DFT results

Crystal	Case	Functional	Remark	Result
O vacancy near the interface of SiO2 on Si0.75Ge0.25(001) at the in-plane lattice constant of Si	at a depth of 4.5 Å in amorphous SiO2 from interface 2, 2-fold coordinated by Si	HISS	one site in one model; not converged with the cell's size; the same calculation in HSE06 missed its lab check	effective correlation energy U (charge +1) -1.87 eV
Ga vacancy near the interface of Al2O3 on GaN(0001)	GaN side of interface 1, the Ga-face (0001) of GaN facing Al2O3, 3.4 Å in, 4 N neighbours	TASK	one site in one model; the same calculation in HSE06 missed its lab check	effective correlation energy U (charge -1) 0.32 eV
O interstitial in amorphous In-Zn-O (In:Zn = 1:3)	at a site where it rests at charge 0 as a peroxide ion, with O bonded to Zn at 2.08 Å, In at 2.27 Å, and O bonded to Zn at 2.02 Å, Zn at 2.02 Å, Zn at 2.05 Å	HSE06 (relaxed in HSE06)	a learned potential made the glass; not checked against measurements, and a related check on crystals missed; one site in one model; includes a lasting rearrangement of the glass	effective correlation energy U -1.05 eV
substitutional nitrogen impurity (N_O) in amorphous In-Ga-Zn-O of composition In:Ga:Zn = 1:1:4	O site originally coordinated by Ga (1.84 Å), two Zn (1.99 and 2.25 Å) and In (2.18 Å)	HSE06 (relaxed in HSE06)	a learned potential made the glass; not checked against measurements, and a related check on crystals missed; one site in one model	effective correlation energy U 0.26 eV